* Ti$_2$SiGe (Pmmm, No. 47), (100) plane strained biaxially by -1.2%: LDA volume 14 Å³ per atom